We ran r2SCAN on La on an In2AsP(110) substrate and found that its interface energy per unit area is -3.69 J/m2.

When CoSi2 on Si(001), with segregated As is calculated with r2SCAN, the interface energy per unit area is 1.17 J/m2.

We ran r2SCAN on CoAl on an InAlAs2(110) substrate and found that its interface energy per unit area is 1.50 J/m2.

When Ti2Pd on Si(001) is calculated with r2SCAN, the interface energy per unit area is 0.04 J/m2.

We ran r2SCAN on Ca2N on Si(111) and found that its interface energy per unit area is -0.03 J/m2.

We ran r2SCAN on YGa2 on an AlN(000-1) substrate and found that its interface energy per unit area is 1.70 J/m2.

When Y5Si3 on an AlGaN2(000-1) substrate is calculated with r2SCAN, the interface energy per unit area is 0.46 J/m2.

We ran r2SCAN on TaRu on GaAs(110) and found that its interface energy per unit area is 0.66 J/m2.

When Zr2Ni on a BAs(001) substrate is calculated with r2SCAN, the interface energy per unit area is -0.31 J/m2.

We ran r2SCAN on Ga on an AlGaSb2(110) substrate and found that its interface energy per unit area is 0.62 J/m2.

When PtSi on a Si(001) substrate, with Sn segregation is calculated with r2SCAN, the interface energy per unit area is 0.80 J/m2.

When ScP on an AlGaN2(0001) substrate is calculated with r2SCAN, the interface energy per unit area is 0.53 J/m2.